trigonal GST-147
functional: HSE06 hybrid DFT
calculated VBM–CBM gap: 0.50 eV
experiment: GeSb4Te7 (amorphous): optical gap = 0.5 eV (film, optical transmission)

ThMn4Al8 (space group I4/mmm)
functional: r2SCAN meta-GGA
calculated VBM–CBM gap: 0.00 eV

lithium tetrahydroberyllate (space group No. 148)
functional: DD-RSH-CAM
calculated VBM–CBM gap: 8.17 eV

Rb$_{3}$NaO (space group No. 221)
functional: HSE06 hybrid DFT
calculated VBM–CBM gap: 0.40 eV

Cu$_{2}$Zn$_{2}$Al$_{4}$Te$_{9}$ (space group No. 5)
functional: HSE06 hybrid DFT
calculated VBM–CBM gap: 2.14 eV

LiAg(OH)2 (space group C2/m)
functional: HSE06 hybrid DFT
calculated VBM–CBM gap: 2.97 eV

HfBe$_{3}$B$_{2}$ (space group No. 191)
functional: r2SCAN meta-GGA
calculated VBM–CBM gap: 0.00 eV

BaAuSb (space group No. 194)
functional: DFT (PBE)
calculated VBM–CBM gap: 0.00 eV